According to PBEsol on HSE06 geometries, the Y_Ge defect in rutile GeO₂ (charge +1, S = 1, approximately C2v symmetry) (remark: not a gapped ground state in this method) has an integrated spin density summed over all Ge sites of -0.05 electrons, an integrated spin density summed over all O sites of 2.06 electrons and an integrated spin density summed over all Y sites of -0.01 electrons.